Mo/Rh(111) (single adatom, 3% biaxial tensile strain) / r²SCAN+rVV10 (remark: this method missed its lab check on metal adatoms; the slab's magnetism may be an artefact) / adatom adsorption energy, E_ads = E(slab+atom) − E(slab) − E(atom): -4.854 eV
Ge:ZrO2 in the antipolar Pbca phase, 6.25 cation% Ge, clamped to the polar phase's (111) plane at -3% biaxial strain, in its own lowest orientation, one quasi-random Zr30Ge2O64 cell / r²SCAN+rVV10 (remark: not checked against measurements) / shortest pseudocubic lattice parameter: 4.975 Å / intermediate pseudocubic lattice constant: 5.020 Å / largest pseudocubic lattice parameter: 5.199 Å
clean (0001) surface of ruthenium, Cl atom (in CH3AlCl; bonded to Al, and to Ru of the surface) of reacted AlMeCl2 (split into CH3AlCl (on Ru) and Cl (on Ru)), coverage 0.99 per nm² / r²SCAN ΔSCF on r²SCAN+rVV10 geometries (remark: its lab check passed, but had no case like this; other products may be lower) / Cl 2p3/2 core-level binding energy (CLBE, Fermi-level reference, aligned to one measured peak): 198.50 eV
3C-carborundum (F-43m), titanium substituting for carbon, charge +2, Ti relaxed off the site, like an interstitial beside a vacancy, no free-carrier scattering, 1e20 defects/cm³ / HSE06 (partly with r²SCAN force constants) + T-matrix and Boltzmann transport (remark: the same calculation in r2SCAN missed its lab check on dopants that give free carriers; the defect's scattering is probably a little low; may not be converged in the phonon mesh; from a small supercell, whose images affect the defect strongly) / lattice thermal conductivity κL at 200 K: 281 W m⁻¹ K⁻¹ / lattice thermal conductivity κL at 400 K: 154 W m⁻¹ K⁻¹ / lattice thermal conductivity κL at 600 K: 112 W m⁻¹ K⁻¹
indium gallium zinc oxide (P2/m), pair made of nitrogen substituting for oxygen and nitrogen substituting for oxygen, Ga and Zn ordered in rows, charge +3, C1 symmetry, atom: the other of the defect's two N, with 1 N and 1 Ga as neighbours / r²SCAN (remark: further local modes may be missing) / ωE (stiffest axis, all other atoms clamped): 1324 1/cm / middle principal Einstein frequency of the atom with the rest of the lattice held fixed: 497 1/cm / Einstein wavenumber along the softest principal axis (all other atoms fixed): 234 1/cm
hydroxylated ZrO2(-111) in the monoclinic phase, with 4.5 bridging OH/nm², reaction RuCpEt(CO)2 → Ru(C5H5)Et(CO)* + CO (RuCpEt(CO)2 = dicarbonyl(cyclopentadienyl)(ethyl)ruthenium), 1.33 nm² cell / rev-vdW-DF2//r²SCAN+rVV10 (remark: not checked against measurements) / ΔEr for forming the adsorbed products from the non-interacting reactants: 0.18 eV / ΔE_rxn (separated reactants → separated products): 0.63 eV / desorption energy E_des of the gas-phase product: 0.45 eV
gas-phase reaction AlF3 + H2O → AlF2(OH) + HF / CCSD(T)//PBE0-D3(BJ) (remark: not checked against measurements) / heat of reaction at 298 K (ΔH, negative if exothermic): 40.0 kJ mol⁻¹
fcc Cu(001) / bcc W(001) junction, listed from the bottom up, matched at 8:5 surface cells, strained by up to 0.5%, each crystal's close-packed rows turned from the last one's by 18° / r²SCAN (remark: an idealized interface) / net Bader charge per unit area of the lower Cu: -2.6 e/nm² / net sheet charge density of the upper W (Bader partitioning): 2.6 e/nm²
O vacancy near the SiO2/Si0.75Ge0.25(110) interface, with Si0.75Ge0.25 strained to Si, 5.5 Å into the amorphous SiO2 from interface 2, at a site bonded to 2 Si / r²SCAN (remark: one site in one model; not converged with the cell's size; the same calculation in HSE06 missed its lab check) / Hubbard U of the defect level, U_eff, with q = +1 as the middle charge state: -1.14 eV
the gas-phase ion-pair formation e⁻ + InClBr → InBr⁺ + Cl⁻ + e⁻ / CCSD(T)//ωB97X-D3(BJ) (remark: not checked against measurements) / 0 K thermochemical threshold energy: 7.57 eV
gaseous SiF3I, name: trifluoroiodosilane / binary-encounter-Bethe (BEB) theory on Hartree-Fock orbitals with an ωB97M-V threshold (remark: not checked against measurements) / electron-impact ionisation rate coefficient for Maxwellian electrons at kT = 2 eV: 2.2e-16 m³/s / electron-impact ionisation rate coefficient for Maxwellian electrons at kT = 3 eV: 1.8e-15 m³/s / electron-impact ionisation rate coefficient for Maxwellian electrons at kT = 5 eV: 1.2e-14 m³/s / electron-impact ionisation rate coefficient for Maxwellian electrons at kT = 10 eV: 6e-14 m³/s
Si(100)-(2×1) fully terminated by H–Si–Si–OH dimers, all oriented the same way along the row, reaction O-H* + AlCl3 → O-AlCl2* + HCl (first ligand exchange), 1.18 nm² cell / HSE06-D3(BJ)//r²SCAN+rVV10 (remark: not checked against measurements) / energy change on reactant adsorption (adsorbed minus separated): -2.06 eV / ΔE_rxn (separated reactants → separated products): -1.14 eV / relative energy of the adsorbed product state before desorption (separated reactants = 0): -1.65 eV / desorption energy of the gaseous byproduct: 0.51 eV
bare C54-TiSi2(001), reaction MoO2Cl2 → MoOCl2* + O* at a full inhibitor layer of ethanol (bound by EtOH → C2H5O* + H*; 5.1 per nm²), 1.57 nm² cell / optB88-vdW//r²SCAN+rVV10 (remark: not checked against measurements; the inhibitors move aside, over an unknown barrier; the slab has a lower form) / ΔEr for forming the adsorbed products from the non-interacting reactants: -1.63 eV
amorphous Ga-Zn oxide (Ga:Zn = 1:2), O atom (neighbours Ga at 1.87 Å (which has 4 O), Ga at 1.89 Å (4 O), Ga at 2.00 Å (4 O); 2.35 Å from the defect) at an O vacancy (charge +1; the missing O was bonded to 1 Ga and 2 Zn; nearest metals Ga at 1.7 Å, Zn at 1.9 Å, Zn at 2.3 Å, Ga at 3.0 Å and Ga at 3.5 Å) / LAK on r²SCAN geometries (remark: not checked against measurements; a learned potential made the glass; this form is never the stable one in HSE06) / ¹⁷O isotropic hyperfine coupling constant: -84.0 MHz / smallest-magnitude principal value of the ¹⁷O hyperfine tensor: -69.0 MHz / oxygen-17 principal hyperfine parameter A of intermediate magnitude: -69.0 MHz / principal value of A(¹⁷O) with the largest magnitude: -115 MHz
hydroxylated rutile SnO2(110), with 4.7 terminal OH and 4.7 bridging OH per nm², reaction O-H* + InCl3 → O-InCl2* + HCl (first ligand exchange), 1.29 nm² cell / RPBE//r²SCAN+rVV10 (remark: not checked against measurements; sensitive to the slab's thickness) / energy of adsorption before reaction, with negative values for bound states: -0.43 eV / best-site reaction energy including product desorption, from separated reactants to separated products (best of the sites found): 0.25 eV
CsHg (P-1), r2SCAN structure, axes a < b < c / HSE06 + Boltzmann transport with a constant relaxation time (remark: the same calculation in r2SCAN missed its lab check on Hall coefficients for a constant mean free path; the mean Hall coefficient's sign depends on the scattering that is assumed) / orientationally averaged weak-field ordinary Hall coefficient at 295 K: -3.13 ×10⁻¹⁰ m³/C